KNa2NiO2 [I4/mmm], neutral K vacancy, 30-atom cell; GGA-PBEsol; density of states within about 0.4 eV of the Fermi level 0.458 states/eV per atom; spin polarisation near the Fermi level -99.14 %; net spin moment of the cell 6 μB; largest spin moment on one atom 0.861 μB